Simulation summary

Within LDA, a neutral Ti-on-Mo antisite in Ti2MoBi (space group P4/mmm) (32-atom cell, from the pure elements) (remark: doubtful: it includes the strain energy of another functional's geometry) is found to have an E_form of -0.34 eV.
Within r²SCAN-L, a neutral interstitial H atom (H(i)) in Zr4C3Si (space group P63/mmc) (64 atoms per supercell, pure elements as reference) (remark: doubtful: it includes the strain energy of another functional's geometry) is found to have an E_form of 0.22 eV.